DFT results

According to HSE06 hybrid DFT, Ge substituting for P in Cu3PS4 [I-42m] (1 in 4) has a theoretical largest spacing between adjacent energy levels near the Fermi level of 1.918 eV and a theoretical HOMO-LUMO gap of 0.000 eV.
According to HSE06+D3(BJ), monoclinic Hf4SSe3Te4 [Pm, monoclinic] has a theoretical largest spacing between adjacent energy levels near the Fermi level of 0.214 eV and a theoretical HOMO-LUMO gap of 0.214 eV.